## monoclinic GeSiN2O (Pc, #7), Cl at the O position (next to 1 Ge and 1 Si), 1 in every 8 substituted
GGA-PBEsol results
remark: doubtful: two programs disagree under PBEsol
substitution energy: 4.45 eV

## orthorhombic lanthanum copper oxide La2Cu2O5 (Pbam, #55), Na at the La position, 1 in every 8 substituted
PET-MAD-S 1.6 (machine-learned potential) results
substitution energy: 5.42 eV

## CaZnTeO5 (C2/c), Ga substituting for Zn, 1 in 4
rev-vdW-DF2 results
remark: doubtful: it includes the strain energy of another functional's geometry
substitution energy: -0.89 eV

## K2Mo3As3 (P-6m2), V substituting for Mo (site 2 of 2), 1 in 12
BEEF-vdW results
remark: doubtful: it includes the strain energy of another functional's geometry
substitution energy: -0.12 eV